Computed values

At the DFT-LDA level, HSeTl (P-1, #2) (remark: doubtful: it relaxed to a cell whose proportions differ from the given one's by over 8%) shows a m_h* (harmonic average over directions) of 0.861 mₑ, a modulus of rigidity (Hill average) of 10.76 GPa, an E_Hill of 26.54 GPa and a ν_H of 0.233.

At the DFT (PBEsol) level, AlAs4Ga2In (I-4, #82) shows a volume per atom of 24 Å³/atom.